Computed values

Q: What does BLYP give for MgAg₂GeSe₄ (No. 1) (remark: doubtful: it includes the strain energy of another functional's geometry)?
A: The formation energy per atom is -0.49 eV per atom.

Q: What does DFT-PBEsol give for Mg₄AuCu₂Al (No. 12)?
A: The formation energy per atom is -0.17 eV per atom.

Task: estimate the SevenNet-0 (machine-learned potential) result for CrNi₂S₄ (No. 2) (remark: not the ground state).
Answer: formation energy per atom -0.46 eV per atom

Q: What does MACE-MPA-0 (machine-learned potential) give for TaWMo₄CuIr (No. 25)?
A: The formation energy per atom is -0.03 eV per atom.